DFT results

When tetragonal Ir₃CuAl₄ in I4/mmm (I4/mmm configuration, 50% heteroatomic pairs) is calculated with HSE06, the density of states within about 0.4 eV of the Fermi level is 0.198 states/eV per atom.
When trigonal ordered Hf₀.₇₅Zr₀.₂₅Se₀.₇₅Te₁.₂₅ in P3m1 (under an applied pressure of 2 GPa) is calculated with r²SCAN+rVV10, the density of states within about 0.4 eV of the Fermi level is 0.208 states/eV per atom.
We ran r²SCAN on tetragonal CoPt₂ in I4₁/amd (FM state) and found that its density of states within about 0.4 eV of the Fermi level is 0.896 states/eV per atom, its spin polarisation near the Fermi level is -49.42 % and its largest spin moment on one atom is 2.256 μB.
We ran HSE06 on La4Ge2SSe in P2/m and found that its density of states within about 0.4 eV of the Fermi level is 0.307 states/eV per atom.
When Pt4Au2Se3S3 in P3m1 is calculated with AM05, the density of states within about 0.4 eV of the Fermi level is 0.323 states/eV per atom.
We ran r²SCAN on orthorhombic MnAg₆Pt₂ in Immm (ferromagnetic (001) sheets with alternating magnetization) and found that its density of states within about 0.4 eV of the Fermi level is 0.266 states/eV per atom and its largest spin moment on one atom is 4.217 μB.
We ran rev-vdW-DF2 on rhombohedral Sn₄Si₃ in R3m ((0001) in-plane biaxial strain of +2%) and found that its density of states within about 0.4 eV of the Fermi level is 0.101 states/eV per atom.
When Th3P4-type La₃Te₄ (-1% uniaxial strain parallel to [110]) is calculated with optB88-vdW, the density of states within about 0.4 eV of the Fermi level is 0.864 states/eV per atom.